First-principles data

Calculations on the boron–gallium complex (B<sub>Al</sub>–Ga<sub>Al</sub>) in wurtzite aluminum nitride (charge +1, C1 symmetry, local vibrational mode: the 2nd highest of 2) with PBEsol at r²SCAN's lattice yield a harmonic wavenumber of 960 cm-1.
With r²SCAN+rVV10, we obtain for a loss peak (mostly the O-H stretch of hydrogen-bonded OH bonded to Si; the lower in wavenumber of 2 such) in the infrared difference spectrum (after less before, reacting groups only, field normal to the surface, 20 cm-1 line width) of the step Hf-O-H* + AlMe3 → Hf-O-AlMe2* + CH4 (earlier: HfCl4 binds at O-H and loses Cl as HCl, then H2O replaces the grafted group's Cl with OH, releasing HCl (three times)) on hydroxylated (101) face of α-cristobalite SiO<sub>2</sub> with 4.9 OH nm⁻² present as single silanols (1.6 nm² cell) (remark: such values missed their lab check in r2SCAN+rVV10; the product may have lower forms) a harmonic wavenumber of 3331 cm-1.
With r²SCAN+rVV10, we obtain for the band of the Ge-C stretch of CH3 bonded to Ge (one mode per cell) at the reacting site before the step CH3* + H* → CH4(g) (at two bonded surface atoms (Ge-CH3 and Ge-H)) on otherwise H-passivated (110) surface of Si (1.3 nm² cell) a harmonic wavenumber of 555 cm-1 and a harmonic wavenumber with D in place of H of 512 cm-1.
With DFT-PBEsol, we obtain for the band of the symmetric N-H stretch of weakly hydrogen-bonded NH2 bonded to Si (one mode per cell) at the reacting site after the step N-H* + SiMe3(NMe2) → N-SiMe3* + HNMe2 on amorphous Si<sub>3</sub>N<sub>4</sub> surface terminated with 4.3 NH<sub>2</sub> and 4.3 NH groups per nm² (1.2 nm² cell) (remark: such values missed their lab check in r2SCAN+rVV10; one small patch, and a learned potential made the glass; the product may have lower forms) a harmonic wavenumber of 3305 cm-1.
With PBEsol at r²SCAN's lattice, we obtain for the iron–beryllium complex (Fe<sub>Ga</sub>–Be<sub>i</sub>) in wurtzite gallium nitride (P6<sub>3</sub>mc, hexagonal) (charge +1, Cs symmetry, local vibrational mode: the 3rd highest of 7, in a phonon gap) (remark: its lab check passed, but had no case like this) a harmonic wavenumber of 475 cm-1.
Calculations on the boron–hydrogen complex (B<sub>In</sub>–H<sub>i</sub>) in zinc-blende indium phosphide (charge +1, C3v symmetry, local vibrational mode: the 2nd highest of 10, 2-fold degenerate) with PBEsol at r²SCAN's lattice yield a harmonic wavenumber (64-site cell, one k-point) of 646 cm-1.
Calculations on the band of the C-H stretch of CH3 bonded to three Mo (one mode per cell) at the reacting site after the step AlMe2(OiPr) → AlMe(OiPr)* + Me* on clean (110) surface of molybdenum (1.1 nm² cell) with r²SCAN+rVV10 (remark: such values missed their lab check in r2SCAN+rVV10; the product may have lower forms) yield a harmonic wavenumber of 2883 cm-1, an anharmonic wavenumber (Morse estimate) of 2740 cm-1 and a harmonic wavenumber with D in place of H of 2122 cm-1.
With DFT-r2SCAN, we obtain for the barium–sulfur complex (Ba<sub>Hf</sub>–S<sub>O</sub>) in monoclinic hafnium oxide (P2<sub>1</sub>/c, monoclinic) (charge +4, at a 3-fold site of O, C1 symmetry, local vibrational mode: the 2nd highest of 3, mainly a stretch of O-S) (remark: its lab check passed, but had no case like this) a harmonic wavenumber of 931 cm-1, a harmonic wavenumber (³⁴S in place of ³²S at the defect's S) of 921 cm-1 and a harmonic wavenumber (¹⁸O in place of ¹⁶O at an O 1.54 Å from the defect's S) of 900 cm-1.
With r²SCAN+rVV10, we obtain for the band of the rock of CH2 bonded to two C (mixed with the rock of CH3 bonded to C; one mode per cell) at the reacting site after the step O-H* + Ru(EtCp)2 → O-Ru(EtCp)* + EtCpH on hydroxyl-covered (0001) face of alpha-Al<sub>2</sub>O<sub>3</sub> with 15.3 bridged OH groups/nm² (1.4 nm² cell) (remark: such values missed their lab check in r2SCAN+rVV10; the product may have lower forms) a harmonic wavenumber of 788 cm-1.
With RPBE, we obtain for N on Ge's site next to N on Ge's site in diamond-cubic Ge (Fd-3m) (at the measured lattice, charge 0, D3d symmetry, local vibrational mode: the 3rd highest of 3) (remark: the cell may be too small) a harmonic wavenumber (64-site cell, one k-point) of 297 cm-1.
Calculations on the band of the rock of CH2 bonded to C and Zn (mixed with the rock of CH3 bonded to C; one mode per cell) at the reacting site after the step ZnEt2 → ZnEt* + Et* on Ru(0001)-(2×2)-O (hcp hollow, 1/4 ML) (1.0 nm² cell) with DFT-PBEsol (remark: such values missed their lab check in r2SCAN+rVV10; the product may have lower forms) yield a harmonic wavenumber of 592 cm-1.
With DFT-HSE06, we obtain for the oxygen–phosphorus complex (O<sub>Se</sub>–P<sub>Se</sub>) in 2H-tungsten diselenide (2H polytype, at the measured lattice, charge 0, C1 symmetry, local vibrational mode: the highest of 7) a harmonic wavenumber of 533 cm-1.